Computed values

Formula	Symmetry	Case	Functional	Remark	Result	observed
WSe2	P63mc	-	r²SCAN and r²SCAN+rVV10	signs depend on the cell's orientation	linear electrooptic coefficient r33 (electronic only) -0.61 pm/V; linear electrooptic coefficient r51 (electronic only) -0.07 pm/V; linear electrooptic coefficient r13 (electronic only) -0.03 pm/V	-
tetragonal GeHf2	I4/mcm, No. 140	T = 300 K	r2SCAN	-	cutoff frequency for 50% of the phonon heat transport 70 cm⁻¹; cutoff frequency for 90% of the phonon heat transport 129 cm⁻¹	-
monoclinic Ag2S3SnTeZn	Cm, No. 8	-	r²SCAN + SOC	The undoped crystal's own electrons and holes change the coefficient by 10 μV/K or more up to 10¹⁹ per cm³ at 600 K and up to 10²⁰ at 900 K, and the second set's often at heavier doping and lower temperature too. Those values, of which some even have their sign reversed, hang on the gap, and on giving electrons and holes the same relaxation time. r2SCAN usually makes a gap too narrow. HSE06 gives these bands a gap of 0.89 eV	undoped electrical conductivity over relaxation time at 300 K 0.0027 ×10¹⁸ per Ω m s; undoped electrical conductivity over relaxation time at 600 K 0.22 ×10¹⁸ per Ω m s; undoped electrical conductivity over relaxation time at 900 K 1.1 ×10¹⁸ per Ω m s	-
orthorhombic S3SnZr	Pnma, No. 62	holes	r²SCAN + SOC	The undoped crystal's own electrons and holes change the coefficient by 10 μV/K or more up to 10¹⁸ per cm³ at 900 K, and the second set's often at heavier doping and lower temperature too. Those values hang on the gap, and on giving electrons and holes the same relaxation time. r2SCAN usually makes a gap too narrow. HSE06 gives these bands a gap of 1.52 eV	S at carrier concentration 1e+18 cm⁻³ and T = 300 K 511 μV K⁻¹; S at carrier concentration 1e+19 cm⁻³ and T = 300 K 315 μV K⁻¹; S at carrier concentration 1e+20 cm⁻³ and T = 300 K 136 μV K⁻¹; S at carrier concentration 1e+21 cm⁻³ and T = 300 K 29 μV K⁻¹	-
orthorhombic O3Sr	Aea2, No. 41	electrons as charge carriers	HSE06 + SOC	-	maximum PF/τ at 300 K 4.6 ×10¹⁰ W/(m K² s); maximum PF/τ at 600 K 13 ×10¹⁰ W/(m K² s); maximum PF/τ at 900 K 28 ×10¹⁰ W/(m K² s)	-
rhombohedral AlCCr2	R3m, No. 160	-	r2SCAN	-	mean linear CTE at 300 K 9.5 ppm/K; linear thermal expansivity α averaged over the range 300–1000 K 11.2 ppm/K; direction-averaged linear thermal expansivity at 300 K from a full quasi-harmonic calculation 9.9 ppm/K; electronic contribution to the thermal expansion coefficient 0.1 ppm/K; average Gruneisen parameter at 300 K 1.54; rate of pressure rise with temperature at constant volume at 300 K 4.5 MPa/K	AlCCr2 (211 MAX phase, P63/mmc): linear thermal expansion coefficient = 13.3 10⁻⁶/K (polycrystal, dilatometry)
trigonal Fe2K3NaO8	P-3m1, No. 164	-	r²SCAN+U and HSE06	-	high-frequency dielectric constant 2.83; refr. index 1.68; double refraction 0.006; sub-bandgap reflectance 0.065; electronic polarizability α_e 19.5 Å³ per formula unit; max. polar LO freq. 966 cm⁻¹	-
rhombohedral ordered Hg0.2Cd0.8S	R3m, No. 160	electrons as charge carriers	HSE06 + SOC	-	S at carrier concentration 1e+18 cm⁻³ and T = 600 K -344 μV K⁻¹; S at carrier concentration 1e+19 cm⁻³ and T = 600 K -162 μV K⁻¹; S at carrier concentration 1e+20 cm⁻³ and T = 600 K -47 μV K⁻¹	-